r2SCAN+rVV10 + spin-orbit coupling predicts that an intralayer In interstitial in free-standing monolayer InSe (remark: the same atoms are lower as another defect; such values missed their lab check) has a (+/0) charge transition level above the VBM of 1.28 eV, a (+/0) charge transition level below the CBM of 0.77 eV, a vacuum-referenced (+1/0) charge transition level of -4.96 eV, a (0/−) charge transition level above the VBM of 1.78 eV, a (0/−) charge transition level below the CBM of 0.27 eV and a vacuum-referenced (0/-1) charge transition level of -4.46 eV.